amorphous Ga-Zn oxide (Ga:Zn = 1:5), Zn atom (bonded to 5 O; 3.45 Å from the defect) at an O vacancy holding one H (charge +1; as H on metal; the missing O was bonded to 1 Ga and 3 Zn; nearest metals Ga at 1.7 Å, Zn at 2.0 Å, Zn at 2.3 Å, Zn at 2.4 Å and Zn at 3.4 Å) by r²SCAN (remark: such values missed their lab check; a learned potential made the glass) → ⁶⁷Zn C_Q -11.2 MHz, asymmetry parameter η of the electric field gradient tensor 0.57
amorphous In-Zn mixed oxide with a molar In-to-Zn ratio of 1:2, Zn atom (neighbours O at 2.03, 2.06, 2.11 and 2.28 Å; H at 1.65 Å; nearest metal Zn at 2.80 Å; 1.65 Å from the defect) at an O vacancy holding one H (charge -1; as H on metal; the missing O was bonded to 4 Zn; nearest metals Zn at 1.7 Å, Zn at 1.8 Å, Zn at 2.3 Å, Zn at 3.2 Å and Zn at 3.4 Å) by r²SCAN (remark: such values missed their lab check; a learned potential made the glass; it may ionize in a larger cell; metals trap two of the electrons, and in HSE06 such forms are almost never as stable as charge +1; includes a lasting rearrangement of the glass) → ⁶⁷Zn C_Q -16.4 MHz, asymmetry parameter η of the electric field gradient tensor 0.45
amorphous Ga-Zn mixed oxide with a molar Ga-to-Zn ratio of 1:2, Zn atom (with a share of the trapped electrons; neighbours O at 1.93, 2.03 and 2.07 Å; nearest metal Zn at 2.40 Å; 1.83 Å from the defect) at an O vacancy (charge 0; the missing O was bonded to 1 Ga and 3 Zn; nearest metals Zn at 1.7 Å, Zn at 1.8 Å, Zn at 1.9 Å, Ga at 3.0 Å and Zn at 3.2 Å) by r²SCAN (remark: such values missed their lab check; a learned potential made the glass; includes a lasting rearrangement of the glass; the sign means little, as η is near 1) → ⁶⁷Zn C_Q 18.3 MHz, asymmetry parameter η of the electric field gradient tensor 0.98
amorphous indium gallium zinc oxide with an atomic ratio of In:Ga:Zn = 1:1:2, Zn atom (bonded to 4 O; 3.09 Å from the defect) at an O vacancy holding one H (charge +1; as H on metal; the missing O was bonded to 2 Ga and 1 Zn; nearest metals Ga at 1.8 Å, Zn at 2.2 Å, Ga at 2.9 Å, Zn at 3.1 Å and Zn at 3.2 Å) by HSE06 on r2SCAN geometries (remark: such values missed their lab check; a learned potential made the glass; includes a lasting rearrangement of the glass) → ⁶⁷Zn C_Q -16.5 MHz
amorphous Ga-Zn mixed oxide with a molar Ga-to-Zn ratio of 2:1, Zn atom (bonded to 4 O; 3.46 Å from the defect) at interstitial H (charge -1; as H on metal; nearest metals Ga at 1.6 Å, Zn at 2.1 Å, Zn at 2.8 Å, Ga at 2.9 Å and Zn at 3.5 Å) by LAK on r2SCAN geometries (remark: such values missed their lab check; a learned potential made the glass; usually not the lowest form at this charge; includes a lasting rearrangement of the glass) → ⁶⁷Zn C_Q -24.4 MHz
non-crystalline InGaZnO₄ formed by cooling at 3 kelvin per picosecond, Zn atom (bonded to 4 O; 3.59 Å from the defect) at an O vacancy holding one H (charge +1; as H on metal; the missing O was bonded to 1 In, 1 Ga and 1 Zn; nearest metals Zn at 1.8 Å, In at 2.0 Å, Ga at 2.5 Å, Ga at 3.3 Å and In at 3.7 Å) by r²SCAN (remark: such values missed their lab check; a learned potential made the glass) → ⁶⁷Zn C_Q 22.4 MHz, asymmetry parameter η of the electric field gradient tensor 0.52
amorphous In-Zn mixed oxide with a molar In-to-Zn ratio of 1:5, Zn atom (with a share of the trapped electrons; neighbours O at 1.95 and 1.95 Å; nearest metal In at 2.60 Å; 4.07 Å from the defect) at interstitial H (charge -1; as a hydroxyl; nearest metals Zn at 2.5 Å, Zn at 2.5 Å, Zn at 2.6 Å, Zn at 2.7 Å and In at 2.9 Å) by HSE06 on r2SCAN geometries (remark: such values missed their lab check; a learned potential made the glass; it may ionize in a larger cell; metals trap two of the electrons, and in HSE06 such forms are almost never as stable as charge +1; includes a lasting rearrangement of the glass) → ⁶⁷Zn C_Q 40.4 MHz, asymmetry parameter η of the electric field gradient tensor 0.42
amorphous indium gallium zinc oxide with an atomic ratio of In:Ga:Zn = 2:1:2, Zn atom (bonded to 4 O at 1.96 to 2.00 Å), quenched, defect-free, sample ID 6 by r²SCAN (remark: such values missed their lab check; a learned potential made the glass) → ⁶⁷Zn C_Q 11.9 MHz, asymmetry parameter η of the electric field gradient tensor 0.75
amorphous In-Zn mixed oxide with a molar In-to-Zn ratio of 1:1, Zn atom (bonded to 5 O; to 4 O without the defect; 3.30 Å from the defect) at interstitial H (charge -1; as a hydroxyl; nearest metals Zn at 2.3 Å, In at 2.5 Å, Zn at 2.5 Å, Zn at 2.7 Å and In at 3.0 Å) by r²SCAN (remark: such values missed their lab check; a learned potential made the glass; it may ionize in a larger cell; metals trap two of the electrons, and in HSE06 such forms are almost never as stable as charge +1; includes a lasting rearrangement of the glass) → ⁶⁷Zn C_Q -19.2 MHz, asymmetry parameter η of the electric field gradient tensor 0.88
amorphous Ga-Zn mixed oxide with a molar Ga-to-Zn ratio of 1:1, Zn atom (with a share of the trapped electrons; neighbours O at 1.95, 1.96 and 2.50 Å; nearest metal Ga at 2.34 Å; 2.27 Å from the defect) at interstitial H (charge -1; as a hydroxyl; nearest metals Zn at 2.2 Å, Zn at 2.3 Å, Zn at 2.4 Å, Zn at 2.5 Å and Zn at 2.8 Å) by r²SCAN (remark: such values missed their lab check; a learned potential made the glass; metals trap two of the electrons; includes a lasting rearrangement of the glass) → ⁶⁷Zn C_Q 43.2 MHz, asymmetry parameter η of the electric field gradient tensor 0.47
amorphous indium gallium zinc oxide with an atomic ratio of In:Ga:Zn = 1:4:1, Zn atom (bonded to 4 O; 3.86 Å from the defect) at an O vacancy (charge +2; the missing O was bonded to 1 In, 1 Ga and 1 Zn; nearest metals Ga at 2.4 Å, Zn at 2.6 Å, In at 2.6 Å, Ga at 2.8 Å and Ga at 2.9 Å) by HSE06 on r2SCAN geometries (remark: such values missed their lab check; a learned potential made the glass) → ⁶⁷Zn C_Q 43.0 MHz
amorphous In-Zn mixed oxide with a molar In-to-Zn ratio of 1:3, Zn atom (with a share of the trapped electrons; neighbours O at 1.90 and 2.05 Å; nearest metal Zn at 2.45 Å; 1.75 Å from the defect) at an O vacancy (charge 0; the missing O was bonded to 1 In and 3 Zn; nearest metals Zn at 1.8 Å, Zn at 1.9 Å, In at 2.2 Å, Zn at 2.8 Å and Zn at 3.4 Å) by HSE06 on r2SCAN geometries (remark: such values missed their lab check; a learned potential made the glass) → ⁶⁷Zn C_Q 40.7 MHz, asymmetry parameter η of the electric field gradient tensor 0.72
amorphous indium gallium zinc oxide with an atomic ratio of In:Ga:Zn = 2:3:1, Zn atom (bonded to 4 O; 3.70 Å from the defect) at interstitial H (charge -1; as H on metal; nearest metals In at 1.8 Å, Zn at 1.9 Å, Ga at 2.3 Å, In at 2.6 Å and In at 3.5 Å) by LAK on r2SCAN geometries (remark: such values missed their lab check; a learned potential made the glass; usually not the lowest form at this charge; includes a lasting rearrangement of the glass) → ⁶⁷Zn C_Q -13.9 MHz
amorphous In-Ga-Zn oxide (In:Ga:Zn = 2:1:3), Zn atom (bonded to 4 O; 3.41 Å from the defect) at an O vacancy (charge +2; the missing O was bonded to 3 In and 1 Zn; nearest metals In at 2.1 Å, In at 2.4 Å, In at 2.7 Å, Zn at 2.8 Å and Zn at 3.4 Å) by LAK on r2SCAN geometries (remark: such values missed their lab check; a learned potential made the glass; includes a lasting rearrangement of the glass) → ⁶⁷Zn C_Q -16.9 MHz
amorphous indium gallium zinc oxide with an atomic ratio of In:Ga:Zn = 1:2:1, Zn atom (bonded to 5 O; to 6 O without the defect; 2.65 Å from the defect) at an O vacancy (charge 0; the missing O was bonded to 2 Ga and 1 Zn; nearest metals Ga at 1.6 Å, Ga at 1.9 Å, Zn at 2.6 Å, Ga at 3.0 Å and Ga at 3.1 Å) by HSE06 on r2SCAN geometries (remark: such values missed their lab check; a learned potential made the glass) → ⁶⁷Zn C_Q -16.7 MHz
amorphous In-Ga-Zn oxide (In:Ga:Zn = 1:3:6), Zn atom (bonded to 5 O at 2.03 to 2.24 Å), defect-free, quenched sample 7 by r²SCAN (remark: such values missed their lab check; a learned potential made the glass) → ⁶⁷Zn C_Q 17.6 MHz, asymmetry parameter η of the electric field gradient tensor 0.46